First-principles data

MACE-MPA-0 (machine-learned potential) predicts that Y4CN (space group Imma) has a volume per atom of 21.6 Å^3/atom.